DFT results

With r2SCAN+rVV10, we obtain for Sc-doped m-Hf0.5Zr0.5O2 (P21/c), 12.5 cat% Sc, with 3.12% compensating O vacancies (epitaxially strained to the (001) plane of the polar phase at 0% biaxial strain, in its own lowest-energy orientation, single Hf14Zr14Sc4O62 SQS) an ECN of Sc of 6.1, an average first-shell bond length of Sc of 2.119 angstrom, an ECN of Hf of 6.5, an average first-shell bond length of Hf of 2.115 angstrom, an ECN of Zr of 6.6 and an average first-shell bond length of Zr of 2.132 angstrom.